First-principles data

1. orthorhombic Ni4AuCuSn2 in Amm2: DFT-PBEsol Debye temperature (elastic) 268.8 K
2. orthorhombic Hf2PdSi2 in Immm: hybrid DFT (HSE06) Debye temperature (elastic) 406.8 K
3. HfZnGa2 in P4/mmm: DFT (LDA) Debye temperature (elastic) 357.9 K
4. trigonal Cd2HgZn3Te6 in P3m1: DFT-PBEsol Debye temperature (elastic) 179.6 K
5. hexagonal TiCu2 in P6/mmm: DFT-PBEsol Debye temperature (elastic) 417.9 K
6. monoclinic ordered Ba0.25Sr0.25Ca0.5O2 in C2/m: SevenNet-l3i5 (machine-learned potential) (remark: doubtful: it relaxed to a cell whose proportions differ from the given one's by over 8%) Debye temperature (elastic) 344.6 K
7. rhombohedral ordered ScSe0.5S0.5 in R-3m: DFT (LDA) Debye temperature (elastic) 447.1 K
8. hexagonal LaTeF in P-6m2: PET-MAD-S 1.6 (machine-learned potential) Debye temperature (elastic) 275.1 K
9. HfLu2Au in P4/mmm: hybrid DFT (HSE06) Debye temperature (elastic) 203.3 K
10. MoNiCu2 in P4mm: DFT (LDA) Debye temperature (elastic) 451.1 K
11. hexagonal LiZnP in P63mc: DFT-PBEsol Debye temperature (elastic) 471.6 K
12. Ca2IrH5 in I4mm: DFT-PBEsol Debye temperature (elastic) 405.6 K
13. CsSiH2 in C2: PET-OMAD-S (machine-learned potential) Debye temperature (elastic) 132.4 K
14. rhombohedral Cs4ZnSb2 in R-3m: PBEsol+SOC Debye temperature (elastic) 97.66 K
15. Gd2Si2O7 in C2/m: hybrid DFT (HSE06) Debye temperature (elastic) 459.4 K
16. hexagonal RbY2TlS4 in P-6m2: DFT-PBEsol Debye temperature (elastic) 269.1 K
17. VAs4 in C2/c: DFT (r2SCAN) Debye temperature (elastic) 376.9 K
18. orthorhombic V2NiSi2 in Immm: DFT-PBEsol Debye temperature (elastic) 640.3 K
19. rhombohedral Lu2NS in R3m: DFT-PBEsol Debye temperature (elastic) 399.9 K
20. rhombohedral ordered Mg0.75Hg0.25Se0.5Te0.5 in R3m: DFT-PBEsol Debye temperature (elastic) 181.6 K
21. Mg2Si2PSb3 in C2: SevenNet-l3i5 (machine-learned potential) Debye temperature (elastic) 233.1 K
22. hexagonal ZrSiC2 in P63mc: vdW-DF2 Debye temperature (elastic) 464.2 K
23. rhombohedral SrZnC2O6 in R-3: BEEF-vdW Debye temperature (elastic) 404.0 K
24. tetragonal ordered Na1.5Li0.5Te in P-4m2: DFT-PBEsol Debye temperature (elastic) 202.0 K